Formula & Space group & Functional & Result \\
\hline
monoclinic C4H4ClNOS & P2_1/c, #14 & r2SCAN+rVV10 & hole mass parallel to the c-axis 4.5 m₀; hole mass along the b-axis 6.0 m₀ \\
orthorhombic GdF3 & - & r2SCAN & hole mass parallel to the c-axis 12 m₀; hole effective mass along [100] 18 m₀; hole mass along the b-axis 19 m₀ \\
α-PbO & - & r2SCAN+rVV10 & hole effective mass in the ab plane 3.2 m₀; hole mass parallel to the c-axis 1.1 m₀ \\
CdZnSi2P4 & I-4 & r2SCAN & hole effective mass in the ab plane 0.61 m₀; hole mass parallel to the c-axis 0.51 m₀ \\
monoclinic ordered Hf0.5Ti0.5S3 & Pm, #6 & r2SCAN+rVV10 & m* of holes at 2° from the a-axis 0.45 m₀; hole mass along the b-axis 0.83 m₀; hole effective mass at 2° from the c* axis 14 m₀ \\
triclinic C8H6BCl2N & P-1, #2 & r2SCAN+rVV10 & m* of holes at 9° from the a-axis 5.3 m₀; hole effective mass at 8° from the b axis 9.2 m₀ \\
orthorhombic BaSrMnS3 & Pnma, #62 & r2SCAN+rVV10 & hole mass parallel to the c-axis 6.6 m₀; hole effective mass along [100] 8.9 m₀; hole mass along the b-axis 24 m₀ \\
orthorhombic Mn4GeS8 & F222, #22 & r2SCAN & hole mass parallel to the c-axis 1.0 m₀; hole effective mass along [100] 3.5 m₀; hole mass along the b-axis 4.2 m₀ \\
SrCaNiWO6 & Pc & r2SCAN+U & hole effective mass at 12° from the c* axis 4.1 m₀; effective mass of holes in the plane normal to that direction 7.0 m₀ \\
CsRbNaBi & P-3m1 & r2SCAN+rVV10 & hole effective mass in the ab plane 2.3 m₀; hole mass parallel to the c-axis 2.6 m₀ \\
rhombohedral Sc2HfVO6 & R3, #146 & r2SCAN+U & hole effective mass in the ab plane 13 m₀; hole mass parallel to the c-axis 7.9 m₀ \\
monoclinic C10H6Cd2Cl4CuN4O4 & C2/c, #15 & r2SCAN+rVV10 & hole effective mass along [100] 0.71 m₀; hole mass along the b-axis 1.9 m₀ \\
orthorhombic GeSbSe & Pnna, #52 & r2SCAN+rVV10 & hole effective mass along [100] 1.0 m₀; hole mass parallel to the c-axis 1.2 m₀; hole mass along the b-axis 1.3 m₀ \\
triclinic Ag3AuIn3O8 & P-1, #2 & r2SCAN & m* of holes at 5° from the a-axis 0.59 m₀; m_h* (18° from c) 1.1 m₀; effective mass of holes at 5° to the ac-plane normal 4.7 m₀ \\
Mg2TaNi3Bi3 & Cc & r2SCAN & hole mass along the b-axis 0.55 m₀; effective hole mass 10° away from the [101] direction 0.60 m₀; effective hole mass 10° away from the [10−1] direction 0.68 m₀ \\
orthorhombic C18H10N2S2 & Pmn2_1, #31 & r2SCAN+rVV10 & hole mass parallel to the c-axis 7.5 m₀ \\
trigonal BaNpTiO6 & P-31c, #163 & r2SCAN & hole mass parallel to the c-axis 24 m₀ \\
rhombohedral NaPmTe2 & R-3m, #166 & r2SCAN+rVV10 & hole effective mass in the ab plane 0.45 m₀; hole mass parallel to the c-axis 1.6 m₀ \\
hexagonal LiMg4Ru2H13 & P6_3/mmc, #194 & r2SCAN & hole effective mass in the ab plane 13 m₀; hole mass parallel to the c-axis 20 m₀ \\
Ca3Th2ZrP6 & C2/m & r2SCAN & hole effective mass along [100] 0.40 m₀; hole mass along the b-axis 0.40 m₀; effective mass of holes along c* 0.70 m₀ \\
hexagonal YVO3 & P6_3cm, #185 & r2SCAN+U & hole effective mass in the ab plane 7.9 m₀; hole mass parallel to the c-axis 45 m₀ \\
C2H6TeSBr4 & P-1 & r2SCAN+rVV10 & effective hole mass 4° away from the [1−10] direction 1.1 m₀; hole effective mass at 13° from the c* axis 2.2 m₀; effective hole mass 16° away from the [110] direction 8.2 m₀ \\
TiSb(PO4)3 & R3c & r2SCAN & hole effective mass in the ab plane 2.0 m₀; hole mass parallel to the c-axis 5.8 m₀ \\
monoclinic BaTe3O8 & C2/c, #15 & r2SCAN & m* of holes at 2° from the a-axis 1.6 m₀; hole mass along the b-axis 5.6 m₀; hole effective mass at 2° from the c* axis 6.3 m₀ \\
orthorhombic Cs2(NO2)(NO3) & Ima2, #46 & r2SCAN & hole mass parallel to the c-axis 11 m₀; hole mass along the b-axis 19 m₀ \\
C3H11N6O3PS2 & P-1 & r2SCAN+rVV10 & hole effective mass at 3° from the b axis 5.2 m₀; hole effective mass at 16° from the c* axis 9.7 m₀ \\
BaVTeO6 & P-31c & r2SCAN & hole effective mass in the ab plane 4.5 m₀ \\
trigonal HoCrTeO6 & P-31c, #163 & r2SCAN+U & hole effective mass in the ab plane 4.0 m₀; hole mass parallel to the c-axis 5.6 m₀ \\
monoclinic Bi4MnS7 & C2/m, #12 & r2SCAN & m* of holes at 2° from the a-axis 0.72 m₀; hole mass along the b-axis 1.1 m₀; hole effective mass at 2° from the c* axis 2.3 m₀ \\
monoclinic RuBrCl6 & C2/c, #15 & r2SCAN+rVV10 & effective hole mass 17° away from the [10−1] direction 4.5 m₀; effective hole mass 19° away from the [101] direction 7.0 m₀; hole mass along the b-axis 7.5 m₀ \\
tetragonal MoF4 & P4_2/mnm, #136 & r2SCAN+U+rVV10 & hole mass parallel to the c-axis 22 m₀ \\
rhombohedral K4Np3S8 & R-3m, #166 & r2SCAN+rVV10 & hole effective mass in the ab plane 7.5 m₀; hole mass parallel to the c-axis 39 m₀ \\